Computed values

Mn4GaAlB4 (space group C2/m) (+0.5% biaxial strain in the (010) plane) was studied in CHGNet 0.3.0 (machine-learned potential), where its E_strain equals 0.357 meV atom⁻¹ and its average of the two in-plane principal stresses (tension taken as positive) equals 1.162 GPa.